First-principles data

Within r2SCAN+rVV10//rev-vdW-DF2, the reaction Ru(Me-amd)2(CO)2* → Ru(CH3NC(CH3)NCH2)(Me-amd)(CO)2* + H* on Ru(0001) precovered with 1.9 Me-amd per nm² (1.59 nm² cell, Me-amd: N,N'-dimethylacetamidinate) (remark: the same calculation in rev-vdW-DF2 missed its lab check on clean surfaces' barriers) is found to have an activation energy (Ea) relative to the adsorbed reactant state of 0.45 eV and a TS energy vs. gas-phase reactant of -3.78 eV. the reaction Mo(PhEt)2* → Mo(PhEt)* + PhEt* on Mo(110) precovered with 0.6 PhEt per nm² (1.75 nm² cell, PhEt: ethylbenzene) was studied in r2SCAN+rVV10//rev-vdW-DF2 (remark: the same calculation in rev-vdW-DF2 missed its lab check on clean surfaces' barriers; the path may rise further; only an estimate, as no saddle converged), where its activation energy (Ea) relative to the adsorbed reactant state equals 0.96 eV. the reaction Rh(MeCp)(chd)* → Rh(cyclo[CH2CHCHCHCHCH])(MeCp)* + H* on Rh(211) precovered with 7.3 CO per nm² (1.78 nm² cell, chd: 1,3-cyclohexadiene) was studied in rev-vdW-DF2 (remark: this method missed its lab check on clean surfaces' barriers; the barrier may be too low, as DFT didn't follow the whole path), where its activation energy (Ea) relative to the adsorbed reactant state equals 0.67 eV and its TS energy vs. gas-phase reactant equals -1.71 eV. the reaction Ir(Me-amd)(CO)2* → Ir(CO)2* + Me-amd* on Ir(111) precovered with 6.2 CH3 per nm² (1.61 nm² cell, Me-amd: N,N'-dimethylacetamidinate) was studied in r2SCAN+rVV10//rev-vdW-DF2 (remark: the same calculation in rev-vdW-DF2 missed its lab check on clean surfaces' barriers; a lower path may have been missed; the saddle is mainly another motion than the bond's breaking), where its activation energy (Ea) relative to the adsorbed reactant state equals 1.01 eV and its TS energy vs. gas-phase reactant equals -1.38 eV.